Compound & Case & Method & Remark & Thermochemical reaction threshold ΔE(0 K) [eV] \\
\hline
gas-phase ion-pair formation e⁻ + SiCl(OMe) → SiCl⁺ + OCH3⁻ + e⁻ & - & ωB97M-V//ωB97X-D3(BJ) & not checked against measurements & 10.48 \\
dissociative electron attachment to gas-phase Bi(SiH₃)₃ producing Bi(SiH₃)₂⁻ and SiH₃ & - & r²SCAN-D4//ωB97X-D3(BJ) & not checked against measurements & 0.25 \\
gas-phase dissociative ionization e⁻ + BH(NMe3) → BH⁺ + NMe3 + 2 e⁻ & - & CCSD(T)//ωB97X-D3(BJ) & not checked against measurements; a ground state's spin is unsure & 10.84 \\
gas-phase dissociative ionization e⁻ + Ru(allyl)Cl(CO)2 → Ru(allyl)Cl(CO)⁺ + CO + 2 e⁻ & - & PBE0-D3(BJ)//ωB97X-D3(BJ) & not checked against measurements & 9.45 \\
gas-phase dissociative ionization e⁻ + Ni(CO)2(NCMe) → Ni(CO)(NCMe)⁺ + CO + 2 e⁻ & NCMe: acetonitrile & PBE0-D3(BJ)//ωB97X-D3(BJ) & not checked against measurements; the double hybrid and the other functionals disagree & 7.42 \\
gas-phase ion-pair formation e⁻ + NiF(dmap) → Ni(dmap)⁺ + F⁻ + e⁻ & dmap: 1-dimethylamino-2-propoxo & B2GP-PLYP-D3(BJ)//ωB97X-D3(BJ) & not checked against measurements & 8.39 \\
gas-phase dissociative electron attachment e⁻ + MoCl3(OtBu) → MoCl3⁻ + OtBu & - & ωB97M-V//ωB97X-D3(BJ) & not checked against measurements & 0.90 \\
HfCl₂(NiPr₂)⁻ formation by electron attachment to gas-phase HfCl₃(NiPr₂) with loss of a neutral chlorine atom & - & r²SCAN-D4//ωB97X-D3(BJ) & not checked against measurements & 4.76 \\